DFT results

Task: estimate the HSE06-D3(BJ)//r2SCAN+rVV10 result for the etch step (*O)Si(OH)3 + H2O(g) → *OH + Si(OH)4(g) (H2O breaking the last Si-O back bond, with a neighbouring group of the surface as the proton's relay; once the site has reacted with 2 H2O) on amorphous Si2N2O with 1.7 NH2, 3.4 OH and 3.4 NH per nm² (at the Si that starts bonded to O at 1.62, O at 1.63, O at 1.63 and O at 1.68 Å, whose 1.68 Å bond breaks, 1.18 nm² cell) (remark: not checked against measurements; one patch of a glass that a learned potential made; one site of one small amorphous model; the surface is metastable, as it has a lower form).
Answer: adsorption energy before reaction (negative if bound) -0.67 eV

Q: What does RPBE//r2SCAN+rVV10 give for the reaction O-H* + GeH4 → O-GeH3* + H2 (first ligand exchange) on hydroxylated α-Al2O3(0001), with 15.3 bridging OH per nm² (1.37 nm² cell) (remark: not checked against measurements)?
A: The adsorption energy before reaction (negative if bound) is 0.13 eV, the reaction energy (from the separated reactants to the separated products) is 0.62 eV, the reaction energy (from the separated reactants to the separated products, at the best site found) is 0.37 eV, the reaction energy (from the separated reactants to the adsorbed products, before desorption) is 0.65 eV and the desorption energy of the gaseous product is -0.04 eV.

Task: estimate the r2SCAN+rVV10 result for the reaction SiH2Cl2(g) → SiH2Cl* + Cl* (dissociative adsorption; SiH2Cl goes to the P atom and Cl to the Ge atom) at the two atoms of one dimer (bare Ge and bare P) on otherwise H-covered Ge(001)-2×1 (2.56 nm² cell) (remark: not checked against measurements).
Answer: adsorption energy before reaction (negative if bound) -0.39 eV and reaction energy (from the separated reactants to the product) -0.33 eV

Q: What does r2SCAN+rVV10 give for the etch step *HfF2 + HF(g) → *HfF2-F + H (on 1 O), where F is shared with Hf (HF splitting its H-F bond; once the site has reacted with 2 HF) on clean m-HfO$_{2}$(001) (1.06 nm² surface cell) (remark: not checked against measurements; the surface is metastable, as it has a lower form)?
A: The adsorption energy before reaction (negative if bound) is -0.64 eV.

Q: What does HSE06-D3(BJ)//r2SCAN+rVV10 give for the reaction N-SiH(NH2)2* + NH3 → N-Si(NH2)3* + H2 (co-reactant's ligand exchange; following N-H* + SiH2Cl2 → N-SiH2Cl* + HCl and then N-SiH2Cl* + NH3 → N-SiH2(NH2)* + HCl and then N-SiH2(NH2)* + NH3 → N-SiH(NH2)2* + H2; the grafted Si is bonded to one NH of the surface) on β-Si$_{3}$N$_{4}$(0001) functionalized with 6.0 NH$_{2}$ and 6.0 NH per square nanometer (1.50 nm² supercell) (remark: not checked against measurements)?
A: The adsorption energy before reaction (negative if bound) is -0.37 eV, the reaction energy (from the separated reactants to the separated products) is -0.41 eV, the reaction energy (from the separated reactants to the separated products, at the best site found) is -0.45 eV, the reaction energy (from the separated reactants to the adsorbed products, before desorption) is -0.50 eV and the desorption energy of the gaseous product is 0.09 eV.

Q: What does r2SCAN+rVV10 give for the reaction Si-H* + SiH2Me2 → Si-SiHMe2* + H2 (ligand exchange on a hydrogen-ended surface) on H/Si(100)-(2×1) with one H at each end of every dimer (1.18 nm² supercell) (remark: not checked against measurements)?
A: The adsorption energy before reaction (negative if bound) is -0.27 eV, the reaction energy (from the separated reactants to the separated products) is -0.25 eV, the reaction energy (from the separated reactants to the adsorbed products, before desorption) is -0.26 eV and the desorption energy of the gaseous product is 0.02 eV.

Q: What does rev-vdW-DF2//r2SCAN+rVV10 give for the etch step (*Ge)(*GeH)2GeH + HBr(g) → (*GeH)2GeHBr + *GeH (HBr breaking the Ge-Ge back bond) on hydrogen-terminated germanium (110) with one Ge-H bond per top-layer atom (1.36 nm² surface cell) (remark: not checked against measurements)?
A: The adsorption energy before reaction (negative if bound) is -0.18 eV and the reaction energy (from the separated reactants to the product) is -0.26 eV.

Q: What does r2SCAN+rVV10 give for the reaction O-SiHMe2* + NH3 → O-SiMe2(NH2)* + H2 (co-reactant's ligand exchange; following O-H* + SiH2Me2 → O-SiHMe2* + H2; the grafted Si is bonded to one O of the surface) on α-cristobalite SiO$_{2}$(101) surface with 4.9 single silanol groups/nm² (1.63 nm² supercell) (remark: not checked against measurements)?
A: The adsorption energy before reaction (negative if bound) is -0.77 eV, the reaction energy (from the separated reactants to the separated products) is -0.94 eV, the reaction energy (from the separated reactants to the adsorbed products, before desorption) is -1.01 eV and the desorption energy of the gaseous product is 0.06 eV.

Task: estimate the RPBE//r2SCAN+rVV10 result for the reaction GaCl3(g) + H* → GaCl2* + HCl(g) (exchange with a surface group; the molecule's Cl atom bonds to the surface group's H atom, and the rest of the molecule stays on the surface) at a surface P atom on InP(001)-2×2:H (one hydrogen atom per dimer, 1.39 nm² surface cell) (remark: not checked against measurements).
Answer: adsorption energy before reaction (negative if bound) -0.77 eV, reaction energy (from the separated reactants to the separated products) 0.63 eV, reaction energy (from the separated reactants to the adsorbed products, before desorption) 0.64 eV and desorption energy of the gaseous product 0.00 eV

Q: What does rev-vdW-DF2//r2SCAN+rVV10 give for the etch step Cl(g) → Cl (on its neighbour Si), with the surface's Ge-Si parted (the first reaction of Cl• near the Ge-Si dimer bond of (*Si)2(*SiCl)GeCl) on Si0.5Ge0.5(100)-(2×1), with one Cl on each dimer atom (near the site: one Si atom starts bonded to Cl at 2.04, Ge at 2.38, Ge at 2.39, Ge at 2.46 Å, 1.22 nm² cell) (remark: not checked against measurements; one random arrangement of the alloy; without the halogen atom's spin-orbit coupling)?
A: The adsorption energy before reaction (negative if bound) is -0.36 eV.

Task: estimate the rev-vdW-DF2//r2SCAN+rVV10 result for the reaction GaCl3(g) → GaCl2* + Cl* (dissociative adsorption; GaCl2 goes to the Sb atom and Cl to the Ga atom) at two bonded surface atoms (bare Ga and bare Sb) on clean (110)-oriented GaSb surface (1.58 nm² surface cell) (remark: not checked against measurements).
Answer: adsorption energy before reaction (negative if bound) -1.89 eV and reaction energy (from the separated reactants to the product) -1.58 eV

Q: What does RPBE//r2SCAN+rVV10 give for the reaction InCH3(g) + H* → InH(CH3)* (insertion in a surface bond) at a surface In atom on H-precovered InN(0001) (0.75 ML H coverage, 1.30 nm² surface cell) (remark: not checked against measurements)?
A: The adsorption energy before reaction (negative if bound) is -1.43 eV.

Q: What does ωB97M-V//r2SCAN+rVV10 give for the ligand transfer O* + CF4 → O-CF3* + F*, which hands F to a top In atom (originally bonded to 5 O) on bare bixbyite In2O3(111) (1.78 nm² cell) (remark: not checked against measurements)?
A: The adsorption energy before reaction (negative if bound) is -0.34 eV.

Q: What does RPBE//r2SCAN+rVV10 give for the reaction PH3(g) + Cl* → PH2* + HCl(g) (exchange with a surface group; the molecule's H atom bonds to the surface group's Cl atom, and the rest of the molecule stays on the surface) at a surface Ga atom on otherwise clean GaAs(111)A-2x2 (H on an adjacent As, 1.66 nm² surface cell) (remark: not checked against measurements)?
A: The adsorption energy before reaction (negative if bound) is -0.16 eV, the reaction energy (from the separated reactants to the separated products) is 1.19 eV, the reaction energy (from the separated reactants to the adsorbed products, before desorption) is 1.20 eV and the desorption energy of the gaseous product is 0.00 eV.

Task: estimate the RPBE//r2SCAN+rVV10 result for the reaction S-H* + SiMe3(NMe2) → S-SiMe3* + HNMe2 (first ligand exchange) on sphalerite-type ZnS(110) carrying one H$_{2}$S per surface Zn atom, one in three dissociated to SH and H (1.22 nm² surface cell) (remark: not checked against measurements; a more strongly bound state lies off this path; the reference surface relaxed to a lower form).
Answer: adsorption energy before reaction (negative if bound) 0.33 eV

Task: estimate the HSE06-D3(BJ)//r2SCAN+rVV10 result for the reaction CH3(g) + H* → CH4(g) (abstraction by a radical) at a surface N atom on H-precovered GaN(000$\bar{1}$) (0.75 ML H coverage, 1.05 nm² surface cell) (remark: not checked against measurements).
Answer: adsorption energy before reaction (negative if bound) -0.26 eV, reaction energy (from the separated reactants to the separated products) 0.10 eV, reaction energy (from the separated reactants to the adsorbed products, before desorption) -0.13 eV and desorption energy of the gaseous product 0.22 eV

Q: What does RPBE//r2SCAN+rVV10 give for the reaction O-SnCl3* + H2O → O-SnCl2(OH)* + HCl (co-reactant's ligand exchange; following O-H* + SnCl4 → O-SnCl3* + HCl; the grafted Sn is bonded to one O and one OH of the surface) on amorphous InGaZnO4 with 6.9 OH per nm² (1.16 nm² cell) (remark: not checked against measurements; includes a rearrangement of the surface; one patch of a glass that a learned potential made; other bonds change too)?
A: The adsorption energy before reaction (negative if bound) is -0.41 eV.

Task: estimate the RPBE//r2SCAN+rVV10 result for the reaction O-AlMeCl* + H2O → O-AlCl(OH)* + CH4 (co-reactant's ligand exchange; following O-H* + AlMe2Cl → O-AlMeCl* + CH4; the grafted Al is bonded to two O and one OH of the surface) on hydroxylated monoclinic ZrO$_{2}$(001) surface bearing 7.5 bridging OH per nm² (1.07 nm² supercell) (remark: not checked against measurements).
Answer: adsorption energy before reaction (negative if bound) -0.32 eV, reaction energy (from the separated reactants to the separated products) -1.50 eV, reaction energy (from the separated reactants to the separated products, at the best site found) -1.89 eV, reaction energy (from the separated reactants to the adsorbed products, before desorption) -1.34 eV and desorption energy of the gaseous product -0.16 eV